{"compound": "TaMo", "space_group": "Cmmm", "system": "(100) surface, 11.3-Å-thick slab", "method": "EAM (force field)", "E_surf [J m-2]": 2.49}
{"compound": "ordered W0.8Mo0.2", "space_group": "Fmmm", "system": "(010) surface, 6.8-Å-thick slab", "method": "PET-OMAD-S (machine-learned potential)", "E_surf [J m-2]": 3.44}